Computed values

## trigonal TlAsTeO₆ (No. 163)
r²SCAN results
E_f: -1.14 eV/atom